## monoclinic As2Cd3HgP3Sb3 (space group P21)
AMSET without the carriers' screening of phonons (r²SCAN's bands fitted to HSE06's, with spin-orbit coupling) results
Seebeck coefficient with 10¹⁹ electrons per cm³ at 600 K by AMSET: -211 μV/K
rate at which polar phonons scatter electrons in the pure crystal at 600 K: 27.6 per ps
share of polar phonons in the pure crystal's scattering of electrons at 600 K: 92 %

## monoclinic AgAsCuP3 (space group P21/c), temperature: 600, bands: hse06, carriers: electrons, doping: 19
AMSET without the carriers' screening of phonons (r²SCAN's bands fitted to HSE06's, with spin-orbit coupling) results
Seebeck coefficient with 10¹⁹ electrons per cm³ at 600 K by AMSET: -314 μV/K
peak power factor with electrons at 600 K by AMSET: 43.0 μW/(cm K²)
peak power factor with electrons at 600 K by AMSET along the best axis: 51.8 μW/(cm K²)
ratio of the best axis's peak power factor with electrons at 600 K by AMSET to the worst axis's at that doping: 1.8
peak figure of merit with electrons at 600 K for an assumed lattice: 1.62